transition-state theory on optB88-vdW//r²SCAN+rVV10 predicts that the reaction HfCp(NMe2)3 → C11H22HfN3* + H* (by C-H scission; HfCp(NMe2)3 = (cyclopentadienyl)tris(dimethylamido)hafnium) at a full inhibitor layer of butyltrihydroxysilane (bound by Si(nBu)(OH)3 → SiC4H11O3* + ½ H2; 5.1 per nm²), less one molecule per cell, on bare ruthenium(0001) (1.57 nm² cell, gas at 10 Pa) (remark: not checked against measurements; a higher saddle may lie on the way; an unconfirmed saddle; the reference layer relaxed to a lower form; with estimated vibrations) has a log10(k/s⁻¹) from the adsorbed state at 250 °C of -17.5.
transition-state theory on r²SCAN+rVV10 gives the reaction [C6H6N]* + Hf(OiPr)4 → OiPr* + [C6H6N]Hf(OiPr)3 (Hf(OiPr)4 = tetraisopropoxohafnium) at a full inhibitor layer of aniline (bound by aniline → C6H6N* + ½ H2; 5.4 per nm²) on bare copper(111) (1.48 nm² cell, gas at 10 Pa) (remark: not checked against measurements; a surface atom is drawn up, over an unknown barrier; an inhibitor lifts off the surface, over an unknown barrier; an unconfirmed saddle; the product can fall back, so it assumes a further step that takes 1 s; with estimated vibrations) a log10 of the site-normalised net rate (s⁻¹) at 150 °C, parallel reactions not considered of -28.3.
rev-vdW-DF2//r²SCAN+rVV10 gives tricarbonyl(trimethylenemethane)ruthenium adsorbed on a full inhibitor layer of (dimethylamino)trimethylsilane (bound by SiMe3(NMe2) → SiC3H9* + C2H6N*; 0.8 per nm²) on pristine amorphous HfO2 (1.19 nm² cell) (remark: not checked against measurements; one patch of a glass that a learned potential made) an E_ads of the molecule (negative = bound) of -0.85 eV.
transition-state theory on r²SCAN+rVV10 gives MoO2Cl2 adsorbed on a full inhibitor layer of (dimethylamino)trimethylsilane (bound by SiMe3(NMe2) → SiC3H9* + C2H6N*; 1.2 per nm²) on 0.50 ML O/W(110) in the (2×1) phase (3-fold hollow sites) (1.70 nm² cell, gas at 10 Pa) (remark: not checked against measurements; with estimated vibrations) a log10(θ) at adsorption-desorption equilibrium for the intact molecule, 400 °C, reactions ignored of 0.0.
transition-state theory on optB88-vdW//r²SCAN+rVV10 predicts that the reaction [C3H4F3S]* + MoCl5 → Cl* + [C3H4F3S]MoCl4 at a full inhibitor layer of CF3C2H4SH (bound by CF3C2H4SH → C3H4SF3* + ½ H2; 5.6 per nm²), less one molecule per cell, on clean TiN(100) (1.78 nm² cell, gas at 10 Pa) (remark: not checked against measurements; from a constrained structure, not a true saddle; in the adsorbed product the ligand only bridges to the surface; its electronic state is in doubt; other bonds change too; the top may be a constrained point on the way into the layer; with estimated vibrations) has a log10 of the site-normalised net rate (s⁻¹) at 250 °C, parallel reactions not considered of -10.2, a log10 of the site-normalised net rate (s⁻¹) at 400 °C, parallel reactions not considered of -8.5 and a log10 of the site-normalised net rate (s⁻¹) at 550 °C, parallel reactions not considered of -7.3.
r²SCAN+rVV10 predicts that bis(1-dimethylamino-2-propoxo)copper adsorbed on amorphous SiO2 with 4.1 OH per nm² (1.45 nm² cell) (remark: not checked against measurements; one patch of a glass that a learned potential made; the slab has a lower form) has an E_ads of the molecule (negative = bound) of -2.03 eV.
r²SCAN+rVV10 gives the reaction Ru(cymene)(chd) → Ru(cymene)* + chd* (Ru(cymene)(chd) = (1,3-cyclohexadiene)(p-cymene)ruthenium) on bare molybdenum(110) (1.12 nm² cell) (remark: this method missed its lab check on barriers; a higher saddle may lie on the way; crowded by its periodic images; the adsorbed molecule has a nearly broken bond) a transition-state energy relative to the adsorbed state of 2.08 eV.
transition-state theory on r²SCAN+rVV10 predicts that the reaction N-[C6H12BO2]* + HfCl4 → N-HfCl3* + [C6H12BO2]Cl at a full inhibitor layer of pinacolborane (bound by HBpin + H* → BC6H12O2* + H2; 1.7 per nm²), less one molecule per cell, on amorphous Si3N4 with 4.3 NH2 and 4.3 NH per nm² (1.16 nm² cell, gas at 10 Pa) (remark: not checked against measurements; its edge-sharing tetrahedra may be unusually reactive; one patch of a glass that a learned potential made; the slab has a lower form; with estimated vibrations) has a lg(A/s⁻¹) for the forward reaction of the adsorbed reactant, T = 250 °C of 13.1 and a log10(k/s⁻¹) from the adsorbed state at 250 °C of -10.1.
rev-vdW-DF2//r²SCAN+rVV10 predicts that the reaction O-[C8H11O2Si]* + MoO2Cl2 → O-MoOCl2(O[C8H11O2Si])* at a full inhibitor layer of trimethoxy(phenyl)silane (bound by SiPh(OMe)3 + H* → SiC8H11O2* + CH4O; 1.8 per nm²) on a-Al2O3 with a surface OH coverage of 7.2 per nm² (1.11 nm² cell) (remark: not checked against measurements; one patch of a glass that a learned potential made; the slab has a lower form) has a reaction energy with the products still adsorbed, referenced to the separated reactants of -0.85 eV.
r²SCAN+rVV10 gives the reaction MoH2(C5H5)* + H2 → MoH3(C5H5)* + H* (with that H on an atom that held the fragment) on amorphous WO3 with 4.1 OH per nm² (a model of tungsten's native oxide), carrying the product of O-H* + MoCp2H2 → O-MoH2(C5H5)* + CpH (1.46 nm² cell) (remark: an unconfirmed saddle; one patch of a glass that a learned potential made) a lower limit of the transition-state imaginary frequency of 1189 cm-1 and a zero-point correction to the activation energy measured from the separated reactants of 0.12 eV.
transition-state theory on rev-vdW-DF2//r²SCAN+rVV10 predicts that the reaction Mo(C6H6)2 → C12H11Mo* + H* (by C-H scission, and then H2O leaves to the gas, taking the surface's OH with it) on a-MoO3 with 4.1 OH/nm² (Mo native oxide model) (1.46 nm² cell, gas at 10 Pa) (remark: not checked against measurements; a structure isn't fully relaxed; one patch of a glass that a learned potential made; other bonds change too; the path was followed in a higher electronic state) has an Arrhenius activation energy for product desorption into the gas phase at 250 °C of 0.77 eV and a lg(k_des/s⁻¹) for gaseous product desorption, T = 250 °C of 9.6.
transition-state theory on HSE06-D3(BJ)//r²SCAN+rVV10 gives the reaction Ru(tmm)(CO)3 → Ru(tmm)(CO)2* + CO (Ru(tmm)(CO)3 = tricarbonyl(trimethylenemethane)ruthenium) on Si(100)-(2×1), with one Cl on each dimer atom (1.18 nm² cell, gas at 10 Pa) (remark: not checked against measurements) an Arrhenius activation energy for product desorption into the gas phase at 250 °C of 0.07 eV and a lg(k_des/s⁻¹) for gaseous product desorption, T = 250 °C of 12.7.
optB88-vdW//r²SCAN+rVV10 predicts that the reaction AlMe2(OiPr) → AlMe(OiPr)* + Me* (AlMe2(OiPr) = isopropoxodimethylaluminium) on model ruthenium native oxide, disordered RuO2 on Ru(0001), OH density 3.8 per nm² (1.57 nm² cell) (remark: r2SCAN+rVV10 missed its lab check on barriers; a higher saddle may lie on the way; a lower, reacted state exists; a structure isn't fully relaxed; its electronic state is in doubt; one patch of a glass that a learned potential made; the adsorbed molecule has a nearly broken bond; the reference surface relaxed to a lower form) has a transition-state energy relative to the adsorbed state of 0.08 eV.
transition-state theory on optB88-vdW//r²SCAN+rVV10 (no better than guessing on published processes) gives the initial uptake of bis(cyclopentadienyl)ruthenium with no inhibitor on amorphous MoO3 (a proxy for native Mo oxide) versus amorphous SiO2 at OH coverages of 4.1 and 4.1 nm⁻² respectively (precursor at 10 Pa) (remark: r2SCAN+rVV10 missed its lab check on sticking probabilities; first steps on ideal surfaces, not a film's selectivity; one patch of a glass that a learned potential made; the slab has a lower form; this approach missed its lab check on selectivity; uptake on oxidised Mo is rough) a log10 of the uptake rate ratio, surface-oxidized Mo versus SiO2, 250 °C of 3.8 and a log10 of the uptake rate ratio, surface-oxidized Mo versus SiO2, 350 °C of 2.6.
transition-state theory on r²SCAN+rVV10 gives the reaction Hf(NO3)4 → Hf(NO3)3* + NO3* on wurtzite CoO(0001) with 5.7 bridging OH per nm² (a model of native cobalt oxide) (1.40 nm² cell, gas at 10 Pa) (remark: this method missed its lab check on sticking probabilities; a lower path may exist; includes a rearrangement of the surface; the adsorbed molecule has a nearly broken bond) an Arrhenius activation energy of the reaction from the adsorbed state at 250 °C of 0.75 eV, a lg(A/s⁻¹) for the forward reaction of the adsorbed reactant, T = 250 °C of 11.2, a log10(k/s⁻¹) from the adsorbed state at 250 °C of 4.0 and a log₁₀ of the forward reaction rate per surface site (s⁻¹) at 250 °C, back reaction ignored of 3.7.
transition-state theory on rev-vdW-DF2//r²SCAN+rVV10 gives bis(ethylcyclopentadienyl)ruthenium adsorbed on a full inhibitor layer of butylphosphonic acid (bound by BuPO3H2 → PC4H10O3* + ½ H2; 5.4 per nm²) on bare cobalt(0001) (1.47 nm² cell, gas at 10 Pa) (remark: not checked against measurements; with estimated vibrations) a log10(θ) at adsorption-desorption equilibrium for the intact molecule, 250 °C, reactions ignored of -11.0.